At the transition-state theory on optB88-vdW//r²SCAN+rVV10 level, the reaction O-H* + Ru(PhEt)(Et-chd) → O-Ru(PhEt)(Et-chd·H)* (Ru(PhEt)(Et-chd) = (1-ethyl-1,4-cyclohexadiene)(ethylbenzene)ruthenium) at a full inhibitor layer of trimethoxy(propyl)silane (bound by Si(nPr)(OMe)3 + H* → SiC5H13O2* + CH4O; 2.8 per nm²), less one molecule per cell, on a-SiO2 with an OH site density of 4.1 sites/nm² (1.45 nm² supercell, gas pressure 10 Pa) (remark: not checked against measurements; from a constrained structure, not a true saddle; one patch of a glass that a learned potential made; the product can fall back, so it assumes a further step that takes 1 s; the slab has a lower form; with estimated vibrations) shows a log10 of the net rate per site in s⁻¹, ignoring competing reactions (150 °C) of -14.5, a log10 of the net rate per site in s⁻¹, ignoring competing reactions (250 °C) of -13.6 and a log10 of the net rate per site in s⁻¹, ignoring competing reactions (350 °C) of -14.0. At the r2SCAN level, an O atom (bonded to 2 Ga and 2 Zn; 3.95 Å from the defect) at interstitial H (charge -1; as a hydroxyl; nearest metals Ga at 2.2 Å, Ga at 2.3 Å, Ga at 2.6 Å, Zn at 2.7 Å and Ga at 2.8 Å) in a-InGaZnO4 (cooling rate 270 K/ps) (remark: such values missed their lab check; a learned potential made the glass; metals trap two of the electrons, and in HSE06 such forms are almost never as stable as charge +1; includes a lasting rearrangement of the glass) shows a quadrupole coupling C_Q of ¹⁷O of 2.62 MHz and a field-gradient asymmetry η of 0.16.